1. monoclinic HfO2 [P21/c], Nb on Hf's site next to Y on Hf's site, charge +1, spin 1/2, about C1 symmetry, nucleus: O with 3 Hf at 2.03 to 2.16 Å, 2.74 Å from the atom with the most spin: DFT-HSE06 Fermi contact hyperfine coupling a_iso of ¹⁷O -10.4 MHz, anisotropic part b of the ¹⁷O hyperfine interaction (A∥ = a_iso + 2b) -10.5 MHz, ¹⁷O quadrupole coupling constant -1.34 MHz, η 0.83, spin density integrated over the atom's Voronoi cell 0.060 electrons, integrated s spin density inside the atomic PAW sphere 0.002 electrons
2. monoclinic ZrO2 [No. 14], Si_Zr-O_i complex, charge +1, spin 1/2, about C1 symmetry, nucleus: O with 3 Zr at 2.05 to 2.12 Å, 2.54 Å from the atom with the most spin: DFT-HSE06 Fermi contact hyperfine coupling a_iso of ¹⁷O -1.86 MHz, anisotropic part b of the ¹⁷O hyperfine interaction (A∥ = a_iso + 2b) -3.16 MHz, ¹⁷O quadrupole coupling constant 2.37 MHz, η 0.18, spin density integrated over the atom's Voronoi cell 0.015 electrons, p-orbital spin population in the atom's PAW sphere 0.014 electrons
3. low quartz (SiO2), Sn_Si-Cu_i complex, charge 0, spin 1/2, about C1 symmetry, nucleus: O with 1 Si at 1.61 Å, 1 Cu at 1.97 Å and 1 Sn at 2.10 Å, 2.1 Å from the atom with the most spin: DD-PBE0 on HSE06 geometries (remark: this charge is never the stable one) Fermi contact hyperfine coupling a_iso of ¹⁷O -13.0 MHz, anisotropic part b of the ¹⁷O hyperfine interaction (A∥ = a_iso + 2b) -1.30 MHz, spin density integrated over the atom's Voronoi cell 0.005 electrons
4. cassiterite (SnO2), N_O-Sb_Sn complex, charge +1, spin 1/2, about Cs symmetry, nucleus: O with 3 Sn at 2.06 to 2.08 Å, 2.94 Å from the atom with the most spin, mean of 2 alike: r²SCAN on HSE06 geometries (remark: in a test radical the isotropic part was over 25% off the all-electron value) Fermi contact hyperfine coupling a_iso of ¹⁷O -2.10 MHz, anisotropic part b of the ¹⁷O hyperfine interaction (A∥ = a_iso + 2b) -2.89 MHz
5. hexagonal La2O3 [P-3m1], Zn on La's site, charge -2, spin 1/2, about Cs symmetry, nucleus: O with 4 La at 2.35 to 2.41 Å, 3.75 Å from the atom with the most spin: PBEsol on HSE06 geometries (remark: this charge is never the stable one) Fermi contact hyperfine coupling a_iso of ¹⁷O -4.78 MHz, anisotropic part b of the ¹⁷O hyperfine interaction (A∥ = a_iso + 2b) -2.80 MHz, ¹⁷O quadrupole coupling constant -0.21 MHz, spin density integrated over the atom's Voronoi cell 0.045 electrons
6. monoclinic Ga2O3, In_Ga-Mg_Ga complex, charge +1, spin 1, on the Ga site with 6 O at a mean 2.00 Å and the Ga site with 6 O at a mean 2.00 Å, about C1 symmetry, nucleus: O with 2 Ga at 1.92 to 2.12 Å and 1 Mg at 2.15 Å, with the most spin: DFT-HSE06 Fermi contact hyperfine coupling a_iso of ¹⁷O -26.0 MHz, anisotropic part b of the ¹⁷O hyperfine interaction (A∥ = a_iso + 2b) -65.0 MHz, ¹⁷O quadrupole coupling constant -14.2 MHz, η 0.39, spin density integrated over the atom's Voronoi cell 0.884 electrons, integrated s spin density inside the atomic PAW sphere 0.013 electrons
7. cubic Y2O3, Fe_Y, charge +1, spin 2, on the Y site with 6 O at a mean 2.28 Å, about Ci symmetry, nucleus: O with 1 Fe at 1.94 Å and 3 Y at 2.39 to 2.42 Å, 1.94 Å from the atom with the most spin, mean of 2 alike: r²SCAN on HSE06 geometries (remark: in a test radical the isotropic part was over 25% off the all-electron value) Fermi contact hyperfine coupling a_iso of ¹⁷O -5.41 MHz, anisotropic part b of the ¹⁷O hyperfine interaction (A∥ = a_iso + 2b) 3.02 MHz
8. zinc oxide ZnO, Pd_Zn, charge +1, spin 3/2, about C3v symmetry, nucleus: O with 4 Zn at 1.96 to 1.97 Å, 5.0 Å from the atom with the most spin, mean of 3 alike: PBEsol on HSE06 geometries Fermi contact hyperfine coupling a_iso of ¹⁷O -0.98 MHz, anisotropic part b of the ¹⁷O hyperfine interaction (A∥ = a_iso + 2b) -0.64 MHz, ¹⁷O quadrupole coupling constant -0.21 MHz, spin density integrated over the atom's Voronoi cell 0.011 electrons
9. alpha-Al2O3 [R-3c], Rh on Al's site, charge +2, spin 1, about C1 symmetry, nucleus: O with 3 Al at 1.88 to 2.03 Å and 1 Rh at 1.94 Å, 1.94 Å from the atom with the most spin: DD-PBE0 on HSE06 geometries Fermi contact hyperfine coupling a_iso of ¹⁷O -4.37 MHz, anisotropic part b of the ¹⁷O hyperfine interaction (A∥ = a_iso + 2b) -7.10 MHz, spin density integrated over the atom's Voronoi cell 0.065 electrons
10. rutile GeO2 [P42/mnm], Al on Ge's site next to Al on Ge's site, charge 0, spin 1, about Cs symmetry, nucleus: O with 3 Ge at 1.89 to 1.90 Å, 4.84 Å from the atom with the most spin, mean of 2 alike: DFT-HSE06 Fermi contact hyperfine coupling a_iso of ¹⁷O -1.46 MHz, anisotropic part b of the ¹⁷O hyperfine interaction (A∥ = a_iso + 2b) -2.53 MHz, ¹⁷O quadrupole coupling constant 7.71 MHz, η 0.18, spin density integrated over the atom's Voronoi cell 0.026 electrons, integrated s spin density inside the atomic PAW sphere 0.001 electrons
11. magnesium oxide MgO, Na_Mg, charge 0, spin 1/2, about Cs symmetry, nucleus: O with 5 Mg at 2.02 to 2.12 Å and 1 Na at 2.21 Å, 3.09 Å from the atom with the most spin, mean of 2 alike: DFT-HSE06 (remark: HSE06, which gave the structure, may spread the hole too far; its structure isn't quite that of the measured centre) Fermi contact hyperfine coupling a_iso of ¹⁷O -2.29 MHz, anisotropic part b of the ¹⁷O hyperfine interaction (A∥ = a_iso + 2b) -6.54 MHz, ¹⁷O quadrupole coupling constant 1.36 MHz, η 0.80, spin density integrated over the atom's Voronoi cell 0.039 electrons, integrated s spin density inside the atomic PAW sphere 0.001 electrons
12. ordered Hf0.5Zr0.5O2 [No. 7], Al_Zr-La_Zr complex, polar orthorhombic phase, Hf and Zr in alternate (001) planes, charge -1, spin 1/2, about C1 symmetry, nucleus: O with 1 Al at 1.87 Å, 1 O at 2.09 Å, 1 Hf at 2.12 Å and 1 La at 2.46 Å, 2.09 Å from the atom with the most spin: DD-PBE0 on HSE06 geometries (remark: this charge is never the stable one) Fermi contact hyperfine coupling a_iso of ¹⁷O -68.9 MHz, anisotropic part b of the ¹⁷O hyperfine interaction (A∥ = a_iso + 2b) -71.8 MHz, ¹⁷O quadrupole coupling constant -6.73 MHz, spin density integrated over the atom's Voronoi cell 0.440 electrons
13. rutile TiO2 [No. 136], Ru_Ti, charge +3, spin 1/2, about Cs symmetry, nucleus: O with 1 Ru at 1.74 Å and 2 Ti at 2.19 to 2.20 Å, 1.74 Å from the atom with the most spin: DFT-HSE06 Fermi contact hyperfine coupling a_iso of ¹⁷O -1.28 MHz, anisotropic part b of the ¹⁷O hyperfine interaction (A∥ = a_iso + 2b) 1.93 MHz, ¹⁷O quadrupole coupling constant -2.87 MHz, η 0.31, spin density integrated over the atom's Voronoi cell 0.006 electrons
14. gallium arsenide GaAs, O_As-Te_As complex, charge +1, spin 1/2, about C1 symmetry, nucleus: O with 3 Ga at 1.97 to 2.02 Å, part of the defect, 3.04 Å from the atom with the most spin: DD-PBE0 on HSE06 geometries (remark: this charge is never the stable one) Fermi contact hyperfine coupling a_iso of ¹⁷O -153 MHz, anisotropic part b of the ¹⁷O hyperfine interaction (A∥ = a_iso + 2b) -5.41 MHz, ¹⁷O quadrupole coupling constant 6.67 MHz, spin density integrated over the atom's Voronoi cell 0.084 electrons
15. HfSiO4 [I41/amd], Si on Hf's site next to Ti on Hf's site, charge -1, spin 1/2, about Cs symmetry, nucleus: O with 2 Si at 1.64 to 1.69 Å, 2.84 Å from the atom with the most spin: DFT-HSE06 Fermi contact hyperfine coupling a_iso of ¹⁷O -9.11 MHz, anisotropic part b of the ¹⁷O hyperfine interaction (A∥ = a_iso + 2b) -2.62 MHz, ¹⁷O quadrupole coupling constant -7.53 MHz, η 0.12, spin density integrated over the atom's Voronoi cell 0.020 electrons, integrated s spin density inside the atomic PAW sphere 0.001 electrons